- bixbyite-type Y2O3(111) fluorinated to 9.3 F atoms/nm², surface Y atom (bonded to 4 O and 2 F; 0.9 Å below the surface's top heavy atom): r²SCAN+rVV10 (remark: one of several forms of this termination) shortest Y-O bond distance 2.20 Å, maximum Y–O bond length 2.33 Å, shortest Y-F bond distance 2.29 Å, maximum Y–F bond length 2.38 Å